{"compound": "InAl3O6", "space_group": "R-3, No. 148", "system": "ordered, space group R-3, 50% unlike pairs", "method": "MACE-MPA-0 (machine-learned potential)", "transverse wave speed cT in a polycrystalline solid [km/s]": 4.535, "θD^el [K]": 703.9}
{"compound": "YScAl4N6", "space_group": "Cm", "system": "+1.5% biaxial strain in the (001) plane", "method": "SCAN", "calculated bandgap [eV]": 1.8}
{"compound": "anatase TiO2", "space_group": "I41/amd", "method": "rSCAN", "calculated bandgap [eV]": 2.5, "lab value": "band gap = 3.2 eV (anatase, bulk value)"}
{"compound": "Al2InGaO6", "space_group": "R3", "system": "+1.6% uniaxial strain along [11-20]", "method": "DFT-PBEsol", "average strain perpendicular to the loading direction [%]": -0.445}
{"compound": "BaPbHf2O6", "space_group": "P4/mmm, No. 123", "method": "DFT (LDA)", "calculated lowest direct band-gap energy E_dir [eV]": 3.485}
{"compound": "gamma-CuI", "space_group": "F-43m", "method": "DFT-PBE", "VRH Poisson's ratio": 0.334, "longitudinal wave speed cL in a polycrystal [km/s]": 3.227, "transverse wave speed cT in a polycrystalline solid [km/s]": 1.610, "θD^el [K]": 176.1, "lab value": "longitudinal speed of sound = 2.797 km/s (zincblende, single crystal, 300 K, Hill average of single-crystal constants, ultrasonic pulse), Debye temperature = 181 K (zincblende)"}
{"compound": "NaLaZr2O6", "space_group": "Fm-3m", "method": "DFT-HSE06", "calculated lowest direct band-gap energy E_dir [eV]": 4.368}
{"compound": "InGaAl2P4", "space_group": "P-4m2, No. 115", "method": "PET-OMat-S (machine-learned potential)", "softest optical mode frequency at q = 0 (negative if unstable) [cm^-1]": 69.92}
{"compound": "Sn4CuAu3", "space_group": "P-3m1, No. 164", "system": "-1% (0001) biaxial strain", "method": "PET-OMat-S (machine-learned potential)", "volume per atom [Å^3/atom]": 22}
{"compound": "VWGe2Si2", "space_group": "Amm2, No. 38", "method": "DFT-r2SCAN", "lattice constant a [angstrom]": 4.571, "b lattice parameter [angstrom]": 4.575, "lattice parameter c [angstrom]": 7.977, "ρ [g/cm³]": 8.684, "mean nearest-neighbour distance [angstrom]": 2.602}
{"compound": "MgZn2S2Se", "space_group": "P3m1", "system": "at 3 GPa", "method": "PET-MAD-S 1.6 (machine-learned potential)", "volume per atom [Å^3/atom]": 21}
{"compound": "Hf2Si2SeS", "space_group": "P4mm, No. 99", "system": "+1.5% [001] uniaxial strain, lateral dimensions fixed", "method": "MACE-MPA-0 (machine-learned potential)", "remark": "without LO-TO splitting", "highest phonon wavenumber at q = 0 (without LO–TO splitting) [cm^-1]": 288}